PBEsol predicts that AlCd$_{2}$LiSe$_{4}$ in I-4 has a lattice constant a of 5.845 Å and a lattice constant c of 11.79 Å.